Simulation summary

compound; symmetry; system; functional; remark; result
orthorhombic Ti3SiO; Cmcm, #63; fluorine at the oxygen position (FO), 1 in every 6 substituted; PBEsol+DMFT; -; "largest local d moment surviving at long times in the paramagnet 0.142 μB; instantaneous d-shell moment (maximum over sites) 1.629 μB"
orthorhombic AuBiOS; Cmme, #67; -; r2SCAN+D4; doubtful: it includes the strain energy of another functional's geometry; formation energy from the elements -0.77 eV atom⁻¹
YWO4; Cmmm; (010) surface, 3.4 Å film; PBEsol; doubtful; workfunction 3.51 eV
γ-Nb5Si3; -; manganese at the silicon position (MnSi), 1 in every 12 substituted; PBEsol; -; substitutional energy 2.06 eV
orthorhombic ordered Sb2Se0.5Te2.5; Imm2, #44; -; PBEsol; without LO-TO splitting; top zone-centre optical mode 141 cm^-1
rhombohedral Gd6BiO12; R-3, #148; -; HSE06; -; "electronic DOS in a window of about ±0.4 eV centered on the Fermi energy 0.160 states/eV per atom; spin polarization ratio near the Fermi energy 99.25 %; largest on-site spin moment 6.910 μB"
Sc8RuCu2; C2/m; (110) surface, 13.4 Å film; r²SCAN; -; workfunction 3.17 eV
(1 0 0)-oriented orthorhombic SrAu2SiSe4 surface; I222, #23; 6.6-Å-thick slab; HSE06; -; calculated electronic band gap 3.31 eV
Hf2SnGeO8; Pm; -; HSE06; -; "calculated largest E_g near the Fermi energy 4.006 eV; calculated ε(lowest unoccupied) − ε(highest occupied) 4.006 eV"
AlSiCN; P3m1; (11-20) surface, 10.8 Å film; WC; -; ionisation energy 5.27 eV
(0 1 0)-oriented monoclinic Ta2Mo2C3 surface; C2/m, #12; 7.7-Å-thick slab; r2SCAN+D3(BJ); -; specific surface energy 3.71 J/m^2
monoclinic LiNbSO; C2/m, #12; -; r²SCAN; doubtful: the cell and its end members may not have kept one structure; mixing energy relative to LiNbO2 and LiNbS2 in the P63/mmc structure 155.4 meV per atom